First-principles data

Crystal, Space group, System, Theory, Result, lab value
Mg4SSe3, #221, -0.5% [001] uniaxial strain, DD-r²SCANH, computed smallest direct gap 3.408 eV, -
TiAl3, #69, -, DFT (r2SCAN), lattice constant a 5.406 Å; lattice constant b 5.407 Å; lattice constant c 8.566 Å; density 3.417 g/cm³; mean distance to the nearest neighbour 2.703 Å; mean distance from Ti to its 12 nearest neighbours 2.815 Å, TiAl3 (I4/mmm): density 3.36 g/cm³